First-principles data

ScGe2SbSe5 [P3m1, trigonal], nanosheet, 2 layers thick by rev-vdW-DF2 (remark: doubtful) => vacuum work function 6.40 eV
ZnSiN2 [R3m], (11-20) surface, 4.6 Å film by HSE06@PBE => calculated electronic band gap 2.26 eV
AgCl [P63mc], (10-10) surface, 3.6 Å film by GGA-PBEsol => VBM depth below vacuum 5.59 eV; vs measured: AgCl (Fm-3m): ionisation energy 6 eV (photoemission threshold)
LiMg2Ag [Fm-3m] by DFT-LDA => DOS within ~0.4 eV of E_F 0.330 states/eV per atom
TaCl4 (tantalum tetrachloride) [C2/m, monoclinic] by DFT-LDA => electron effective mass m* 1.98 mₑ
MgZn5O6 [P3m1, trigonal], F_O (site 2 of 6), substituted fraction x = 1/18 by GGA-PBE => lattice parameter a 3.301 Å, lattice parameter c 15.93 Å, mean dopant–neighbour distance over the 4 closest atoms 2.219 Å, volume change per atom 1.808 %
greenockite (cadmium sulfide), (10-10)-oriented surface, 3.6-Å-thick slab by HSE06@PBE => calculated electronic band gap 2.87 eV; vs measured: bulk CdS (hexagonal, P63mc): band gap 2.42 eV
(0001) beta-silicon nitride surface [P63/m, hexagonal], 7.3-Å-thick slab by r2SCAN+D4 => electron affinity 3.64 eV; vs measured: Si3N4 (amorphous): electron affinity 2.1 eV
(11-20) AgAl surface [R-3m, rhombohedral], 8.9-Å-thick slab by GGA-PBE => surface formation energy 0.84 J/m2
ordered WS1.5Te0.5 [Pmc21, orthorhombic], nanosheet, 2 layers thick by vdW-DF-C09 (remark: doubtful) => electron affinity 3.41 eV
GeBi2I2 [R-3m, rhombohedral] by DFT-LDA => elastic stiffness c44 11.93 GPa
Li4PbSe2I2 [P4/mmm], neutral Pb-on-Se antisite, 36-atom cell, from the pure elements by PBE+D3 (remark: doubtful: it includes the strain energy of another functional's geometry) => defect formation energy 4.30 eV
WMoS2Te2 [Cm], sheet, 2 layers by rev-vdW-DF2 => electron affinity 4.04 eV
CoAl (cobalt aluminide) [P63/mmc, hexagonal], (10-10)-oriented surface, 7.0-Å-thick slab by GGA-PBE (remark: doubtful: it includes the strain energy of another functional's geometry) => surface formation energy 1.21 J/m2
CsLiH4SO5 [Cm, monoclinic], V_O× (site 3 of 4), pure-element reservoirs, 24-atom supercell by r²SCAN (remark: doubtful: it includes the strain energy of another functional's geometry) => defect formation energy 3.65 eV
(100) YScInN3 surface [C2/m, monoclinic], 9.8-Å-thick slab by GGA-PBEsol => average nearest-neighbor distance ⟨d_NN⟩ 2.149 Å, slab thickness d between the centres of the outermost atoms 8.161 Å, shortest interatomic contact 2.072 Å